compound & theory & remark & adatom-surface atom exchange rate per path at 25 °C [s⁻¹] & adatom-surface atom exchange rate per path at 100 °C [s⁻¹] & adatom-surface atom exchange rate per path at 250 °C [s⁻¹] & adatom-surface atom exchange rate per path at 400 °C [s⁻¹] \\
\hline
a single Mo adatom on Cu(111) with Au in a quarter of its top layer & transition-state theory on r2SCAN+rVV10 & not checked against measurements; a lower route may have been missed; the added element's arrangement is assumed; the prefactor is assumed, and may be tenfold off & 1.7e-06 & 0.0071 & 95 & 18000 \\